## amorphous 2:1:2 indium-gallium-zinc oxide, O atom (bonded to 2 In and 1 Zn; 3.12 Å from the defect) at an O vacancy with one H 2.2 Å away (charge -1; as H on metal; the missing O was bonded to 1 In and 3 Zn; the metals nearest to the vacant site are Zn at 1.5 Å, In at 1.9 Å, Zn at 2.4 Å, Zn at 2.5 Å and Zn at 3.7 Å)
HSE06 on r2SCAN geometries results
remark: such values missed their lab check; a learned potential made the glass; metals trap two of the electrons, and in HSE06 such forms are almost never as stable as charge +1
quadrupole coupling C_Q of ¹⁷O: 4.50 MHz